[r²SCAN+rVV10] K2LaSbTe4 (No. 10): mean Bader charge (K) = 0.79 e, mean Bader charge (La) = 1.74 e, mean Bader charge (Sb) = 0.76 e, mean Bader charge (Te) = -1.02 e
[r²SCAN] Ca2ScPt2 (No. 15): mean Bader charge (Ca) = 1.36 e, mean Bader charge (Sc) = 1.41 e, mean Bader charge (Pt) = -2.07 e
[r²SCAN] Cu2Ge2AsP3 (C2): mean Bader charge (Cu) = 0.28 e, mean Bader charge (Ge) = 0.63 e, mean Bader charge (As) = -0.30 e, mean Bader charge (P) = -0.51 e
[r²SCAN+U] Ho2CuB4O10 (No. 14): mean Bader charge (Ho) = 2.26 e, mean Bader charge (Cu) = 1.23 e, mean Bader charge (B) = 2.43 e, mean Bader charge (O) = -1.55 e
[r²SCAN] Ti3FeCo2 (No. 164): mean Bader charge (Ti) = 1.30 e, mean Bader charge (Fe) = -1.30 e, mean Bader charge (Co) = -1.30 e
[r²SCAN+rVV10] C18H20Li2O12 (P-1): mean Bader charge (Li) = 0.90 e, mean Bader charge (H) = 0.28 e, mean Bader charge (C) = 0.42 e, mean Bader charge (O) = -1.24 e
[r²SCAN+rVV10] SnGeSe2 (Pmc21): mean Bader charge (Sn) = 0.91 e, mean Bader charge (Ge) = 0.65 e, mean Bader charge (Se) = -0.78 e
[r²SCAN] RhIrP (No. 216): mean Bader charge (Rh) = 0.01 e, mean Bader charge (Ir) = -0.22 e, mean Bader charge (P) = 0.21 e
[r²SCAN] HoScS3 (No. 62): mean Bader charge (Ho) = 2.00 e, mean Bader charge (Sc) = 1.87 e, mean Bader charge (S) = -1.29 e
[r²SCAN] Sr3Rh7P2 (No. 166): mean Bader charge (Sr) = 1.33 e, mean Bader charge (Rh) = -0.58 e, mean Bader charge (P) = 0.02 e
[r²SCAN] Y6Zn5Ge (No. 65): mean Bader charge (Y) = 1.49 e, mean Bader charge (Zn) = -1.39 e, mean Bader charge (Ge) = -1.97 e
[r²SCAN+rVV10] C32H30Mn2N2O10 (No. 2): mean Bader charge (N) = -1.35 e, mean Bader charge (H) = 0.14 e, mean Bader charge (Mn) = 1.57 e, mean Bader charge (C) = 0.26 e, mean Bader charge (O) = -1.29 e